r²SCAN with HSE06 band edges predicts that a magnesium monovacancy in Ge<sub>2</sub>MgO<sub>5</sub> in P-1, triclinic (growth conditions giving the lowest defect formation energy) has a formation energy in the +2 charge state with the Fermi level at the valence band maximum of 2.38 eV, a formation energy in the -1 charge state with the Fermi level at the valence band maximum of 5.32 eV and a formation energy in the -2 charge state with the Fermi level at the valence band maximum of 7.39 eV. DFT (r2SCAN) predicts that the (10-1) surface of Ca2MgMoO6 in P21/c (ending in O over O and O, from the bulk band edges) has an E<sub>vac</sub> − E<sub>VBM</sub> of 7.01 eV. hybrid DFT (HSE06) predicts that the (1 0 1) surface of Al<sub>4</sub>CN<sub>2</sub>O in I-42m, tetragonal (terminated by half a plane of O, with Al beneath, from the bulk band edges) has an E<sub>vac</sub> − E<sub>VBM</sub> of 5.84 eV. DFT (r2SCAN) gives the (010) surface of Ca2PtRhO6 in C2/m (ending in Ca2PtRhO6 over Ca2PtRhO6) a work function φ of 4.51 eV. r²SCAN+rVV10 with HSE06 band edges gives lithium on the strontium site in ordered Sr<sub>0.5</sub>Ca<sub>0.5</sub>Se in P4/nmm, tetragonal (remark: further charges may be stable) an acceptor ionization energy (0/-1) of 0.44 eV and a (0/-1) defect level below the bottom of the conduction band of 2.55 eV. r²SCAN+rVV10 with HSE06 band edges gives Se vacancy in WMo3Se8 in P-6m2 (site 2h at 1/3 2/3 0.44) (remark: further charges may be stable) an acceptor ionization energy (0/-1) of 0.89 eV and a (0/-1) defect level below the bottom of the conduction band of 0.49 eV. r²SCAN+rVV10 with HSE06 band edges gives an oxygen monovacancy in stibioclaudetite (AsO<sub>3</sub>Sb) in P2<sub>1</sub>/c, monoclinic (4e position (0.14, 0.21, 0.57), grown under conditions most conducive to this defect) (remark: further charges may be stable) a ΔH<sub>f</sub> (E<sub>F</sub> = E<sub>VBM</sub> + E<sub>g</sub>/2) of 1.09 eV. hybrid DFT (HSE06) predicts that the (1 0 0) surface of Cs<sub>5</sub>FeO<sub>4</sub> in P2<sub>1</sub>/c, monoclinic (Cs-terminated, with O and Cs beneath, from the bulk band edges) (remark: The ionisation energy lies outside the usual range, so it may be wrong) has an E<sub>vac</sub> − E<sub>VBM</sub> of 1.91 eV. hybrid DFT (HSE06) gives the (01-18) surface of CdInSbTe in R3m, rhombohedral (CdInSbTe-terminated, with CdInSbTe beneath, from the bulk band edges) an electron affinity of 4.26 eV. DFT (r2SCAN) predicts that the (100) surface of Mo3Co2N in P4132 (ending in Mo over Co) has a local magnetic moment of the topmost Co atoms of 1.65 Bohr magnetons. r²SCAN with HSE06 band edges gives a titanium interstitial defect in 4H-CSi a (+4/+3) defect level above the top of the valence band of 0.45 eV, a (+4/+3) defect level below the bottom of the conduction band of 2.69 eV, a (+3/+2) defect level above the top of the valence band of 0.85 eV, a (+3/+2) defect level below the bottom of the conduction band of 2.29 eV, a (+2/+1) defect level above the top of the valence band of 1.97 eV and a (+2/+1) defect level below the bottom of the conduction band of 1.18 eV. r²SCAN+rVV10 with HSE06 band edges predicts that nitrogen on the sulfur site in InS<sub>3</sub>Sc in Cmc2<sub>1</sub>, orthorhombic (Wyckoff site 4a, x = 0, y = 0.39, z = 0.68) (remark: further charges may be stable) has a number of singly occupied orbitals in the 0 charge state of 1 and a number of singly occupied orbitals in the -1 charge state of 0.00. DFT (r2SCAN) gives the (0 1 0) surface of Al<sub>2</sub>GaIr<sub>2</sub>NiTi<sub>3</sub> in Amm2, orthorhombic (terminated by half a plane of Al, with Ir beneath and, on the other side, terminated by half a plane of Al, with TiNiGa beneath) a surface energy γ̄ (mean of top and bottom surfaces) of 2.38 J/m^2 and a mean surface stress (f<sub>xx</sub> + f<sub>yy</sub>)/2 (tension positive) of 2.0 N/m. r²SCAN+rVV10 predicts that NbS<sub>4</sub>V in Pm, monoclinic has a calculated 1L band gap of 0.62 eV and a calculated smallest direct gap of the isolated layer of 0.70 eV. hybrid DFT (HSE06) predicts that the (1 1 0) surface of half-Heusler AuErSn (AuErSn-terminated, with AuErSn beneath, from the bulk band edges) (remark: 4f levels left out) has an electron affinity of 3.87 eV. r²SCAN with HSE06 band edges predicts that nitrogen on the sulfur site in O<sub>5</sub>S<sub>2</sub>Tb<sub>2</sub>Ti<sub>2</sub> in I4/mmm, tetragonal (remark: 4f levels left out) has a (+3/+2) defect level above the top of the valence band of 0.28 eV and a (+3/+2) defect level below the bottom of the conduction band of 1.61 eV. hybrid DFT (HSE06) predicts that the magnesium-magnesium pair (Mg<sub>Sc</sub>–Mg<sub>Sc</sub>) in cubic O<sub>3</sub>Sc<sub>2</sub> (remark: the host may rearrange around Mg_Sc–Mg_Sc(+1); the host may rearrange around Mg_Sc(+1)) has a binding energy for Mg<sub>Sc</sub><sup>0</sup> + Mg<sub>Sc</sub><sup>+1</sup> → (Mg<sub>Sc</sub>–Mg<sub>Sc</sub>)<sup>+1</sup> (positive means attraction) of 1.15 eV. r²SCAN with HSE06 band edges gives antimony on the selenium site in Ag<sub>2</sub>PSe<sub>3</sub> in P2<sub>1</sub>2<sub>1</sub>2<sub>1</sub>, orthorhombic (Wyckoff 4a (0.08, 0.68, 0.04), at the chemical potential limit that most favors the defect) a formation energy in the -1 charge state with the Fermi level at the valence band maximum of 2.12 eV. hybrid DFT (HSE06) gives the (1 1 0) surface of MnO<sub>4</sub>Ti<sub>2</sub> in I4<sub>1</sub>/a, tetragonal (O-terminated, with Ti<sub>2</sub>O<sub>2</sub> beneath, from the bulk band edges) an electron affinity of 2.56 eV. DFT (r2SCAN) gives the (1 0 1) surface of Cu<sub>3</sub>O<sub>4</sub>P in I-42m, tetragonal (O-terminated, with Cu beneath and, on the other side, Cu-terminated, with O beneath) a mean surface stress (f<sub>xx</sub> + f<sub>yy</sub>)/2 (tension positive) of -1.5 N/m. DFT (r2SCAN) gives the (211) surface of Zr3SnO8 in P-43m (ending in half a plane of O over O, ZrSnO (out of ZrSnO2) and 2 Zr, from the bulk band edges) an E<sub>vac</sub> − E<sub>VBM</sub> of 7.97 eV. hybrid DFT (HSE06) gives zirconium on the yttrium site in OPYZn in R-3m, rhombohedral a (+1/0) defect level above the top of the valence band of 1.64 eV, a donor ionization energy (+1/0) of 0.41 eV, an acceptor ionization energy (0/-1) of 1.71 eV and a (0/-1) defect level below the bottom of the conduction band of 0.33 eV. r²SCAN+rVV10 predicts that the (0 0 1) surface of As<sub>4</sub>BeCdSn<sub>2</sub> in I-42m, tetragonal (terminated by half a plane of BeCd, with 2 As beneath) has a surface energy γ̄ (mean of top and bottom surfaces) of 0.86 J/m^2 and a mean surface stress (f<sub>xx</sub> + f<sub>yy</sub>)/2 (tension positive) of 0.7 N/m. hybrid DFT (HSE06) predicts that the (01-18) surface of AgAlSe<sub>2</sub> in R-3m, rhombohedral (Se-terminated, with AgAl beneath, from the bulk band edges) has an electron affinity of 4.81 eV.